With PBEsol, we obtain for SrY2Ni4Ga2 (C2/m) (remark: without LO-TO splitting) an ω$_{max}$(Γ) of 283 cm⁻¹.